Computed values

At the rev-vdW-DF2 level, Ni/Si-terminated NiSi(010) with one Ni atom 5.0 Å below the surface replaced by Sb (cell edges b₀ < a₀ < c₀) (remark: this method missed its lab check on pure metals) shows a reaction energy for substituting Sb for Ni, consuming SbH$_3$(g) and releasing 3/2 H$_2$(g) and ferromagnetic Ni(s) of 3.08 eV. At the RPBE on rescaled r2SCAN geometries level, interstitial Cl in W2C (space group P-31m) (under 1 bar each of HCl and H2, if no compound forms) (remark: not checked against measurements) shows a log₁₀ c$_{eq}$ (dissolved Cl atoms per host atom, T = 100 °C) of -96.7, a log₁₀ c$_{eq}$ (dissolved Cl atoms per host atom, T = 400 °C) of -56.3 and a log₁₀ c$_{eq}$ (dissolved Cl atoms per host atom, T = 800 °C) of -37.4. At the HSE level, Tc on Ti's site in rutile TiO2 (space group P42/mnm) (charge -2, spin 3/2, about Cs symmetry, nucleus: Ti with 6 O at 1.87 to 2.02 Å, 3.56 Å from the atom with the most spin) (remark: hardly checked against measurements for such a metal; this charge is never the stable one; the orbital term is left out, and may be large) shows a dipolar hyperfine constant T for ⁴⁷Ti (A∥ = a$_{iso}$ + 2T) of -0.46 MHz. At the harmonic transition-state theory on rev-vdW-DF2 level, BH$_3$* → BH$_2$* + H* on acac-precovered Ir(111) (1.9 acac/nm²) (1.61 nm² cell, acac: acetylacetonate) (remark: this method missed its lab check on clean surfaces' barriers; the saddle is mainly another motion than the bond's breaking; further bonds break past the saddle) shows a base-10 logarithm of the forward reaction rate constant in s⁻¹ at 200 °C of 12.7, a base-10 logarithm of the forward reaction rate constant in s⁻¹ at 300 °C of 12.7, a base-10 logarithm of the forward reaction rate constant in s⁻¹ at 400 °C of 12.8 and a log10 of the reverse reaction rate per site in s⁻¹ at unit coverages and 300 °C of 12.3. According to rev-vdW-DF2, CH3OH adsorbed on Rh(211) precovered with 1.7 hfac per nm² (1.78 nm² cell, hfac: hexafluoroacetylacetonate) (remark: this method missed its lab check on clean surfaces; the layer has a lower arrangement that the search missed; the search may have missed a lower arrangement of the layer) has an E$_{ads}$ (negative if bound) of -1.21 eV. According to r²SCAN, a Ga atom (bonded to 4 O; 3.60 Å from the defect) at an O vacancy (charge 0; the missing O was bonded to 2 Ga and 1 Zn; nearest metals Ga at 1.5 Å, Ga at 1.5 Å, Zn at 2.1 Å, Zn at 3.0 Å and Zn at 3.4 Å) in amorphous Ga-Zn mixed oxide with a molar Ga-to-Zn ratio of 1:5 (remark: not checked against measurements; a learned potential made the glass; with the core hole its sign may differ) has an initial-state gallium 1s core-electron binding energy minus its mean value in the film without defects of 0.05 eV and an initial-state ΔBE(Ga 1s) vs. the same atom without the defect of -0.09 eV. At the HSE level, a C vacancy with added 3 H near the interface of nitrided SiO2 on the polar faces of 4H-SiC (3.8 Å into the 4H-SiC from interface 1, the Si face, (0001), of 4H-SiC against nitrided SiO2) (remark: one site in one model; this method missed its lab check) shows an isotropic Si-29 hyperfine coupling constant of the atom with the largest spin density, charge state 0 of -316.7 MHz. According to transition-state theory with Eckart tunneling on PBE0-D3(BJ)//ωB97X-D3(BJ), the vapour-phase ligand metathesis Pt(CH$_3$)$_2$(1,5-C8H12) + GeH$_4$ → PtH(CH$_3$)(1,5-C8H12) + GeH$_3$CH$_3$ (cod: 1,5-cyclooctadiene) (remark: not checked against measurements) has a base-10 logarithm of the limiting high-pressure rate constant k$_∞$ in cm³ molecule⁻¹ s⁻¹ at 100 °C of -30.7, a base-10 logarithm of the limiting high-pressure rate constant k$_∞$ in cm³ molecule⁻¹ s⁻¹ at 200 °C of -27.3, a base-10 logarithm of the limiting high-pressure rate constant k$_∞$ in cm³ molecule⁻¹ s⁻¹ at 300 °C of -25.0 and a base-10 logarithm of the limiting high-pressure rate constant k$_∞$ in cm³ molecule⁻¹ s⁻¹ at 400 °C of -23.4. According to harmonic transition-state theory on RPBE//rev-vdW-DF2, the reaction Ni(CH2CHCH2)(Cp)* → Ni(cyclo[CCHCHCHCH])(CH2CHCH2)* + H* on Si-terminated NiSi2(111) precovered with 2.6 N(CH3)2 per nm² (1.15 nm² cell) (remark: may be too fast, as any rise to the separated fragments isn't counted; the reactant is unbound in this method, so this means little) has a base-10 logarithm of the forward reaction rate constant in s⁻¹ at 200 °C of -0.2, a base-10 logarithm of the forward reaction rate constant in s⁻¹ at 300 °C of 2.1 and a base-10 logarithm of the forward reaction rate constant in s⁻¹ at 400 °C of 3.7. According to LAK with a full core hole on r2SCAN geometries, an O atom (neighbours Zn at 1.97 Å (which has 4 O), In at 2.12 Å (6 O), In at 2.21 Å (6 O), In at 2.29 Å (3 O); 3.16 Å from the defect) at an O vacancy (charge 0; the missing O was bonded to 3 In; nearest metals In at 1.6 Å, In at 1.9 Å, In at 2.1 Å, In at 3.6 Å and In at 3.6 Å) in amorphous In-Zn mixed oxide with a molar In-to-Zn ratio of 5:1 (1 eV broadening, energies calibrated against the measured ZnO peak) (remark: not checked against measurements; a learned potential made the glass) has a X-ray absorption cross section at the single peak of the oxygen K edge of 1.21 Mb. According to rev-vdW-DF2, interstitial Cl in the subsurface of Si-terminated NbSi$_2$(10$\bar{1}$2) (1.0 Cl/nm², most stable site at a depth of 2.15–4.3 Å) (remark: this method missed its lab check on pure metals; metastable, as a structure with a displaced host atom lies over 1 eV lower) has an absorption energy E$_{abs}$ of Cl referenced to HCl(g) − 1/2 H$_2$(g) (negative when exothermic) of 5.89 eV. According to PBEsol on HSE06 geometries, a Hg-on-In substitution in c-In$_2$O$_3$ (charge 0, spin 1/2, on the In site with 6 O at a mean 2.19 Å, about C2 symmetry, nucleus: In with 6 O at 2.11 to 2.22 Å, 4.17 Å from the atom with the most spin, mean of 2 alike) has an e²Qq/h of ¹¹⁵In of 151 MHz and an atomic spin population (Voronoi partitioning) of -0.001 electrons. According to r2SCAN+rVV10, the band of the Hf-O stretch of OH bonded to Hf (one mode per cell) at the reacting site after the step Hf-O-H* + AlMe3 → Hf-O-AlMe2* + CH4 (earlier: HfCl4 binds at O-H and loses Cl as HCl, then H2O replaces the grafted group's Cl with OH, releasing HCl (three times)) on hydroxylated α-cristobalite SiO$_2$(101) (single silanols, 4.9 OH/nm²) (simulation cell of 1.6 nm²) (remark: not checked against measurements; the product may have lower forms; less sure, as it couples to atoms that were held) has an out-of-plane IR intensity per cell of 0.1 km/mol. At the PBE0-D3(BJ)/SMD//B3LYP-D4 level, breaking of the Si-Si bond in Si(NH$_2$)$_3$-SiH$_3$ by HF$_2$⁻ in water (silicon-rich nitride modelled as a cluster) (associative attack at 1 molar etchant, with 3 more water molecules included explicitly) (remark: this method missed its lab check) shows a Gibbs energy change ΔG for forming the prereaction complex from the separated reactants at 25 °C of 18.6 kJ/mol, a G(TS1) − G(separated reactants) for Si–F formation at 25 °C of 35.2 kJ/mol, a free-energy difference at 25 °C (first intermediate, an adduct, minus separated reactants) of -18.9 kJ/mol, a ΔG$_{TS2}$ relative to the free reactants (Si-F bond forming, T = 25 °C) of 50.5 kJ/mol, a ΔG(IM2) relative to isolated reactants (adduct, T = 25 °C) of 14.5 kJ/mol and a Gibbs energy of the third transition state relative to the separated reactants, Si-Si breaks, 25 °C of 38.4 kJ/mol. At the HSE06 on r2SCAN geometries level, ZnS (space group F-43m) (in shear on (111) along [11-2], other stresses relaxed) (remark: on a coarse k-mesh that may miss the band edges) shows a band-gap energy at the highest point of the r2SCAN stress–strain curve of 1.85 eV. According to LAK on r2SCAN geometries, an O atom (bonded to 1 In and 2 Ga; 2.54 Å from the defect) at interstitial H (charge +1; as a hydroxyl; nearest metals Ga at 2.4 Å, In at 2.6 Å, Ga at 2.8 Å, Ga at 2.9 Å and In at 3.0 Å) in amorphous In-Ga mixed oxide with a molar In-to-Ga ratio of 2:1 (remark: such values missed their lab check; a learned potential made the glass) has an electric quadrupole coupling constant C_Q of the O-17 nucleus of 5.19 MHz. According to rev-vdW-DF2, *CH$_3$C(O)$_2$CHC(CH$_2$)O + *O → *CH$_3$C(O)$_2$CC(CH$_2$)O + *OH on Mo(111) (remark: not checked against measurements) has a reaction energy E$_{rxn}$, non-interacting separate adsorbates of 0.53 eV. According to r²SCAN, an H atom (neighbours Ga at 1.88 Å (which has 5 O), In at 1.92 Å (4 O), In at 2.25 Å (5 O); nearest O at 2.47 and 2.48 Å) at an O vacancy holding one H (charge -1; as H on metal; the missing O was bonded to 3 In and 1 Ga; nearest metals In at 1.9 Å, In at 2.0 Å, Ga at 2.1 Å, In at 2.7 Å and Ga at 3.7 Å) in amorphous In-Ga mixed oxide with a molar In-to-Ga ratio of 3:1 (remark: such values missed their lab check, which had only other elements; a learned potential made the glass; it may ionize in a larger cell; metals trap two of the electrons, and in HSE06 such forms are almost never as stable as charge +1) has a ²H NMR quadrupolar coupling parameter C_Q of 0.049 MHz and a quadrupolar asymmetry of 0.38. At the HSE level, an Al-on-Zr substitution paired with an Al-on-Hf substitution in HfZrO$_4$ (space group Pc, #7) (polar orthorhombic phase, Hf and Zr in alternate (001) planes, charge -1, spin 1/2, about C1 symmetry, nucleus: O with 2 Zr at 2.00 to 2.10 Å and 1 Hf at 2.03 Å, 2.83 Å from the atom with the most spin) (remark: this charge is never the stable one) shows an oxygen-17 hyperfine interaction tensor eigenvalue closest to zero of -0.32 MHz, a ¹⁷O HFC principal value A$_{ii}$ (second largest in magnitude) of -0.42 MHz, a ¹⁷O HFC principal value A$_{ii}$ (greatest in magnitude) of -9.77 MHz and a core correction A$_{1c}$ to the ¹⁷O Fermi-contact hyperfine coupling of 2.35 MHz. At the r2SCAN + T-matrix and Boltzmann transport level, the H interstitial in tetragonal GeO$_2$ (direction-averaged, defect charge +1, carrier-phonon scattering not included) (remark: this method missed its lab check on dopants that give free carriers; the defect's scattering is probably a little low) shows a defect concentration at which κ$_{latt}$(300 K) is 10% below its defect-free value of 1.2e+20 cm^-3. According to r²SCAN, Ti at an Ru site in a-Ru$_{50}$Zr$_{50}$ (mean across local environments, one per site) (remark: not checked against measurements; a learned potential made the glass; sites were chosen for an easy hop of the host's atom) has an energy barrier for hopping into an adjacent Ru vacancy of 1.43 eV. According to LAK ΔSCF on r2SCAN geometries, a Zn atom (with a share of the trapped electrons; neighbours O at 1.94, 1.98 and 2.09 Å; nearest metal In at 2.59 Å; 1.91 Å from the defect) at an O vacancy (charge 0; the missing O was bonded to 2 In, 1 Ga and 1 Zn; nearest metals In at 1.8 Å, Zn at 1.9 Å, In at 2.3 Å, Zn at 3.2 Å and Ga at 3.2 Å) in amorphous In-Ga-Zn-O (In:Ga:Zn = 1:3:2) (remark: not checked against measurements; a learned potential made the glass; includes a lasting rearrangement of the glass) has a Zn 2p core-level binding energy shift relative to the Zn average in the defect-free film of -0.42 eV. At the r2SCAN+rVV10 level, one triplet O2 molecule in vitreous ZrO$_2$ (at the minimum-energy site of one simulation cell, centre 2.18 Å from the closest atom of the guest-free glass, closest contact O···O = 2.39 Å) (remark: not checked against measurements; a learned potential made the glass; the search can miss sites where the gas takes an electron or reacts) shows an incorporation energy E$_{inc}$ (free-gas reference, negative means bound) of 0.67 eV and a zero-point correction to the dissolution energy of 0.05 eV. According to r2SCAN+rVV10, the reaction C5H5* → C5H4* + H* (ligand's decomposition on a metal; following CpH → C5H5* + H) on bare Pt(111) (1.07 nm² cell) (remark: its electronic state is in doubt) has a Bader charge on the reacting H atom in the transition state of 0.09 e.